M-phase (P21/c) HfO2 (110) film with 8 layers of metal ions and vacuum on both sides, 3 × (O → NH) per face per cell, cell area 38 Å² / r2SCAN on r2SCAN+rVV10 geometries (remark: not checked against measurements) / surface energy (mean of both faces, relative to the crystal and free NH3 and H2O at 0 K): 3.18 J m⁻² / relative energy (references: monoclinic P21/c bulk, free NH3 and free H2O, 0 K): 938.8 meV per cation / reaction energy ΔE per replacement of O with NH on the pristine film, consuming NH3 and releasing H2O (negative if favourable): 1.194 eV
M-phase (P21/c) ZrO2 (001) film with 4 layers of metal ions and vacuum on both sides, bare surfaces / r2SCAN+rVV10 (remark: not checked against measurements) / surface energy (mean of both faces): 1.79 J m⁻² / relative energy with the bulk monoclinic (P21/c) phase set to zero: 750.7 meV per cation / magnitude of the vacuum-level step across the film: 0.00 eV
unsupported (100) nanosheet comprising 6 cationic layers of orthorhombic Pca21-Hf0.5Zr0.5O2, c-axis polarization, alternating hafnium and zirconium planes, H2O uptake of 3 per 26 Å² per side / PBEsol on r2SCAN+rVV10 geometries (remark: the same calculation in r2SCAN+rVV10 missed its lab check) / surface energy (mean of both faces, relative to the crystal and free H2O at 0 K): -0.57 J m⁻² / ΔE per adsorbed H2O with respect to the clean film (negative when adsorption is favored): -1.123 eV
free-standing slab model of the anatase (I41/amd) TiO2 (112) surface containing 6 cation layers, 3 HF adsorbed on each surface per 29 Å² cell / r2SCAN on r2SCAN+rVV10 geometries (remark: not checked against measurements) / surface energy (mean of both faces, relative to the crystal and free HF at 0 K): -1.09 J m⁻² / ΔE per adsorbed HF with respect to the clean film (negative when adsorption is favored): -1.260 eV